Calculated properties

I2O5 [P-1, #2] by r²SCAN+D3 => volume 15.2 Å³ per atom